First-principles data

Formula, Space group, Functional, Incompressibility [GPa]
Ti₂AlGe₃, Amm2, DFT-r2SCAN, 120